isolated Zr atom on substrate-free 1H-MoS2 single layer with two side-by-side through-thickness S divacancies by HSE06+rVV10 on r2SCAN+rVV10 geometries (remark: the same calculation in r2SCAN+rVV10 missed its lab check) => transition-state energy for penetration relative to the free atom -5.24 eV, transition-state energy of through-layer migration, adatom on the pristine layer as reference -2.11 eV
single Mg atom on freestanding InSe monolayer with one Se vacancy in the top Se layer by r2SCAN+rVV10 (remark: this method missed its lab check) => transition-state energy for penetration relative to the free atom -0.40 eV, E_f of the penetration transition state (μ_Mg = bulk Mg) 1.41 eV, transition-state energy of through-layer migration, adatom on the pristine layer as reference -0.18 eV
one bromine atom on free-standing single-layer hexagonal BN containing a single boron vacancy by RPBE-D3(0) on r2SCAN+rVV10 geometries (remark: r2SCAN+rVV10 missed the one such barrier measured; partly strain, at r2SCAN+rVV10's lattice constant) => transition-state energy for permeation relative to the free atom 0.26 eV, energy relative to ½ Br2 (at the transition state for passing through) 1.38 eV, energy relative to an adatom on the pristine sheet (at the transition state for passing through) 0.74 eV
lone copper adatom on suspended monolayer 1H-MoSe2 with one oxygen dopant replacing an Se atom of the upper face by HSE06+rVV10 on r2SCAN+rVV10 geometries (remark: the same calculation in r2SCAN+rVV10 missed its lab check; the path crosses beside the opening) => transition-state energy for penetration relative to the free atom 0.51 eV, transition-state energy of through-layer migration, adatom on the pristine layer as reference 1.77 eV
one Hf atom on defect-free freestanding single-layer 1H-MoS2 by RPBE on r2SCAN+rVV10 geometries (remark: the same calculation in r2SCAN+rVV10 missed its lab check) => transition-state energy for penetration relative to the free atom 0.81 eV
one Sc atom on free-standing pristine monolayer GaS by HSE06+rVV10 on r2SCAN+rVV10 geometries (remark: the same calculation in r2SCAN+rVV10 missed its lab check; the highest hop lies on one face, not in the crossing) => transition-state energy for penetration relative to the free atom -0.83 eV
one Au atom on free-standing pristine monolayer GaSe by rev-vdW-DF2 on r2SCAN+rVV10 geometries (remark: the same calculation in r2SCAN+rVV10 missed its lab check; may not be converged) => transition-state energy for penetration relative to the free atom 0.04 eV
one Li atom on free-standing monolayer 1H-MoS2 with two S vacancies, one in each face and as close as they can be, at 2% biaxial tension by RPBE on r2SCAN+rVV10 geometries (remark: the same calculation in r2SCAN+rVV10 missed its lab check; the path crosses beside the opening) => transition-state energy for penetration relative to the free atom 1.78 eV, transition-state energy of through-layer migration, adatom on the pristine layer as reference 3.50 eV
single molybdenum atom on free-standing graphene with a V2(555-777) defect by rev-vdW-DF2 on r2SCAN+rVV10 geometries (remark: the same calculation in r2SCAN+rVV10 missed its lab check; the saddle is unconfirmed) => transition-state energy for penetration relative to the free atom 0.70 eV, transition-state energy of through-layer migration, adatom on the pristine layer as reference 1.05 eV
Cu single atom on freestanding graphene with a one-hexagon pore whose 6 edge atoms are singly passivated by H by HSE06+rVV10 on r2SCAN+rVV10 geometries (remark: the same calculation in r2SCAN+rVV10 missed its lab check; the top is a crossing of two electronic states) => transition-state energy for penetration relative to the free atom 0.59 eV, transition-state energy of through-layer migration, adatom on the pristine layer as reference 0.84 eV
single H atom on a pristine freestanding hexagonal SiO2 bilayer by r2SCAN+rVV10 (remark: not checked against measurements; roughly relaxed, and needn't be a minimum or a saddle) => energy relative to the free atom (held at the neck of the widest channel) -0.10 eV
single Ti adatom on a free-standing h-BN monolayer containing a single N vacancy by RPBE on r2SCAN+rVV10 geometries (remark: the same calculation in r2SCAN+rVV10 missed its lab check) => transition-state energy for penetration relative to the free atom -0.79 eV, transition-state energy of through-layer migration, adatom on the pristine layer as reference -0.42 eV
lone antimony adatom on suspended monolayer 1H-TaS2 with one oxygen dopant replacing an S atom of the upper face by RPBE on rev-vdW-DF2 geometries (remark: the same calculation in r2SCAN+rVV10 missed its lab check) => transition-state energy for penetration relative to the free atom 2.87 eV, transition-state energy of through-layer migration, adatom on the pristine layer as reference 4.44 eV
one Cr atom on free-standing monolayer 1T-PtS2 with two S vacancies, one in each face and as close as they can be by r2SCAN+rVV10 (remark: this method missed its lab check; may not be converged; the empty opening is metastable; the highest hop lies on one face, not in the crossing) => transition-state energy for penetration relative to the free atom -3.10 eV, E_f of the penetration transition state (μ_Cr = bulk Cr) 0.65 eV, transition-state energy of through-layer migration, adatom on the pristine layer as reference -1.18 eV
individual Mn atom on a free-standing 1H-MoSe2 membrane with a defect cut from its upper face by removing one Mo and three Se atoms bonded to it by RPBE on r2SCAN+rVV10 geometries (remark: the same calculation in r2SCAN+rVV10 missed its lab check; the top is a crossing of two electronic states) => transition-state energy for penetration relative to the free atom -3.74 eV, transition-state energy of through-layer migration, adatom on the pristine layer as reference -3.57 eV
one V atom on a perfect GaSe monolayer without a substrate by RPBE on r2SCAN+rVV10 geometries (remark: the same calculation in r2SCAN+rVV10 missed its lab check; the highest hop lies on one face, not in the crossing) => transition-state energy for penetration relative to the free atom -0.81 eV
single Ru atom on freestanding GaSe monolayer with one Se vacancy in the top Se layer by RPBE on r2SCAN+rVV10 geometries (remark: the same calculation in r2SCAN+rVV10 missed its lab check; the highest hop lies on one face, not in the crossing) => transition-state energy for penetration relative to the free atom -1.11 eV, transition-state energy of through-layer migration, adatom on the pristine layer as reference 0.01 eV
one C atom on free-standing monolayer h-BN with a divacancy by rev-vdW-DF2 on r2SCAN+rVV10 geometries (remark: r2SCAN+rVV10 missed the one such barrier measured; the top is a crossing of two spin states, not a saddle; partly strain, at r2SCAN+rVV10's lattice constant) => transition-state energy for permeation relative to the free atom -8.35 eV
individual Ru atom on a free-standing 1H-WSe2 membrane with a single-atom W vacancy by RPBE on r2SCAN+rVV10 geometries (remark: the same calculation in r2SCAN+rVV10 missed its lab check; the saddle is unconfirmed) => transition-state energy for penetration relative to the free atom -3.74 eV, transition-state energy of through-layer migration, adatom on the pristine layer as reference -2.13 eV
one Zn atom on defect-free freestanding single-layer 1T-HfS2 by RPBE on r2SCAN+rVV10 geometries (remark: the same calculation in r2SCAN+rVV10 missed its lab check; may not be converged) => transition-state energy for penetration relative to the free atom 3.83 eV
single O atom on freestanding pristine 1L h-BN by RPBE-D3(0) on r2SCAN+rVV10 geometries (remark: r2SCAN+rVV10 missed the one such barrier measured; bonds of the sheet break open; partly strain, at r2SCAN+rVV10's lattice constant) => transition-state energy for permeation relative to the free atom 1.99 eV, energy relative to ½ O2 (at the transition state for passing through) 4.87 eV
individual Mo atom on a free-standing 1H-WS2 membrane with a defect cut from its upper face by removing one W and three S atoms bonded to it by rev-vdW-DF2 on r2SCAN+rVV10 geometries (remark: the same calculation in r2SCAN+rVV10 missed its lab check; the top is a crossing of two electronic states) => transition-state energy for penetration relative to the free atom -7.18 eV, transition-state energy of through-layer migration, adatom on the pristine layer as reference -6.20 eV
one Pt atom on free-standing monolayer h-BN with a six-atom hole (one ring) whose 6 rim atoms each carry one H by RPBE on r2SCAN+rVV10 geometries (remark: the same calculation in r2SCAN+rVV10 missed its lab check; the highest hop lies on one face, not in the crossing) => transition-state energy for penetration relative to the free atom -0.75 eV, transition-state energy of through-layer migration, adatom on the pristine layer as reference 0.27 eV
one Cr atom on free-standing pristine monolayer 1T-HfSe2 by HSE06+rVV10 on r2SCAN+rVV10 geometries (remark: the same calculation in r2SCAN+rVV10 missed its lab check; may not be converged) => transition-state energy for penetration relative to the free atom 0.79 eV